Computed values

Within rSCAN, CsRbPdBr5F (space group No. 44) is found to have a calculated smallest direct gap of 1.016 eV.
Within r²SCAN+rVV10, ordered W0.5Mo0.5Se2 (space group No. 187) is found to have a volume of 21 Å³/atom.